First-principles data

BaGa2O4 (P63), (10-12) surface | DFT (r2SCAN) | surface energy 1.2 J/m²
(012) Bi3SmO4Cl4 surface (Pmm2, orthorhombic) | DFT (r2SCAN) | surface energy 0.4 J/m²
Nb3C2 (C2/m), (101) surface | DFT (r2SCAN) | surface energy 2.2 J/m²
(102) Cd7Hg16Mg8PbS32 surface (I-42m, tetragonal) | DFT (r2SCAN) | surface energy 0.5 J/m²
NaHgGe (P21/c), (10-1) surface | DFT-LDA | surface energy 0.5 J/m²
WOs3 (P63/mmc), (10-10) surface | DFT (r2SCAN) | surface energy 3.2 J/m²
(01-11) Cu2Ni surface (P-3m1, trigonal), without spin polarization | DFT (PBEsol) | surface energy 1.9 J/m²
SrNd2Se4 (I-42d), (100) surface, another cut | r²SCAN+rVV10 | surface energy 0.8 J/m²
Hg3Cd8CrTe12 (P1), (111) surface | DFT (r2SCAN) | surface energy 0.3 J/m²
C6Te2F12 (P21/c), (101) surface | r²SCAN+rVV10 | surface energy 0.1 J/m²
(0001) Ga2Sr3O6 surface (R3c, rhombohedral) | DFT (r2SCAN) | surface energy 1.0 J/m²
(10-1) In2BaP2 surface (P21/m, monoclinic) | r²SCAN+rVV10 | surface energy 0.7 J/m²